Crystal	System	Theory	Remark	IR band intensity per simulation cell (electric field along the surface normal) [km/mol]
α-cristobalite SiO₂(101) surface with 4.9 single silanol groups per nm²	band of the bend of OH bonded to Si (the lower in wavenumber of 2 such; one mode per cell) at the reacting site after the step O-HfCl3* + iPrOH → O-HfCl2(OiPr)* + HCl (earlier: HfCl4 binds at O-H and loses Cl as HCl), 1.6 nm² supercell	r2SCAN+rVV10	not checked against measurements; the product may have lower forms	100